Calculated properties

monoclinic ScAu₆In in C2/m by r2SCAN -> elastic constant (C46) -5.0 GPa
monoclinic NiRuSe₄ in P2₁/c by r2SCAN -> net magnetic moment 0.00 μB per atom
tetragonal Ca₂Rh₃PtSn₄ in P-4m2 by r2SCAN -> shear modulus 22.1 GPa, Young's modulus 62.1 GPa, Poisson ratio 0.40, density 8.22 g/cm³, hydrostatic bulk modulus 102 GPa, universal anisotropy index 0.49
hexagonal PdAu₆In in P-6m2 by r2SCAN -> calculated band gap 0.00 eV
cubic Ba₄MnSb₃O₁₂ in Im-3m by r2SCAN+U -> electrons per atom (filled shells, Ba 5p) 5.9, band centre from the Fermi level (filled shells, Ba 5p) -13.44 eV, electrons per atom (filled shells, Mn 3d) 5.1, band centre from the Fermi level (filled shells, Mn 3d) -4.22 eV, electrons per atom (filled shells, Sb 5s) 0.9, band centre from the Fermi level (filled shells, Sb 5s) -9.69 eV
orthorhombic SrAg₂InAl in Imm2 by r2SCAN -> reflectance (450 nm) 64 %, reflectance (550 nm) 69 %, reflectance (633 nm) 69 %, reflectance (650 nm) 68 %
triclinic Na₂HgPdF₆ in P1 by r2SCAN -> hole mass (at 2° from a) 5.0 m_e, hole mass (at 18° from b) 45 m_e
trigonal KNaSeO₃ in P-3m1 by r2SCAN -> formation energy -1.60 eV per atom
tetragonal YRh₂Ge₂ in P4/nmm by r2SCAN -> mean Bader charge (Y) 1.80 e, mean Bader charge (Rh) -0.93 e, mean Bader charge (Ge) 0.03 e
triclinic Ca₂Al₃O₆F in P-1 by r2SCAN + spin-orbit coupling -> valence spin splitting 0.00 meV, valence spin splitting coefficient α 0.00 eV Å, conduction spin splitting 0.00 meV, conduction spin splitting coefficient α 0.00 eV Å
monoclinic Ta₂Se₂S in P2₁/m by r2SCAN -> mean Bader basin volume (Ta) 14.0 Å³, mean Bader basin volume (Se) 24.2 Å³, mean Bader basin volume (S) 21.1 Å³
tetragonal Ag₄Al in I4/m by r2SCAN -> states at the Fermi level 0.27 per eV per atom
rhombohedral CeZr₂N₄ in R-3m by r2SCAN -> electrons per atom (filled shells, Ce 5d) 1.7, band centre from the valence band top (filled shells, Ce 5d) -2.59 eV, electrons per atom (filled shells, Ce 4f) 1.0, band centre from the valence band top (filled shells, Ce 4f) -1.25 eV, electrons per atom (filled shells, Zr 4d) 2.0, band centre from the valence band top (filled shells, Zr 4d) -3.22 eV
monoclinic Zr₂AlGe in P2₁/m by r2SCAN -> absorption of a small sphere in water (400 to 700 nm) 14 μm²/μm³, absorption of a small sphere in water (700 to 1350 nm) 6.1 μm²/μm³
orthorhombic Cs₂CuBr₂Cl₂ in Cmce by r2SCAN+rVV10 -> electron mass (along c) 4.0 m_e, electron mass (along b) 6.2 m_e, electron mass (along a) 7.2 m_e
orthorhombic YPd₅Au₂ in Pbam by r2SCAN -> formation energy -0.50 eV per atom